r²SCAN run on BaZn(CO3)2 in R-3 finished: CBM effective mass = 0.79 m0